DFT results

compound & system & theory & result \\
\hline
transition structure for the gas-phase insertion reaction between RhH(CO)$_{4}$ and SiCl$_{2}$ to give Rh(SiHCl$_{2}$)(CO)$_{4}$ & along the singlet reaction coordinate & ωB97X-D3(BJ) & Rh···H separation in the bond undergoing cleavage 1.77 Å; MBO(Rh–H) for the breaking bond 0.46; d(Rh–Si) of the forming bond 2.87 Å; MBO(Rh···Si) for the bond being formed 0.28; d(Si–H) of the forming bond 1.79 Å; MBO(Si···H) for the bond being formed 0.48 \\
reactant complex (RC) for the abstraction RhH(CO)$_{4}$(g) + O(g) → Rh(CO)$_{4}$(g) + OH(g) & S = 1 & ωB97X-D3(BJ) & interatomic distance R(Rh-H) for the bond cleaved during the reaction 1.58 Å; Mayer bond order of the Rh–H bond broken in the reaction 0.87; d(O–H) for the bond formed by the reaction 2.45 Å; MBO of the O–H bond that forms in the reaction 0.04 \\
the transition state of the gas-phase insertion RhH(CO)4 + SiHCl → Rh(SiH2Cl)(CO)4 & singlet path & ωB97X-D3(BJ) & Rh···H separation in the bond undergoing cleavage 1.96 Å; MBO(Rh–H) for the breaking bond 0.29; d(Rh–Si) of the forming bond 2.70 Å; MBO(Rh···Si) for the bond being formed 0.53; d(Si–H) of the forming bond 1.56 Å; MBO(Si···H) for the bond being formed 0.64 \\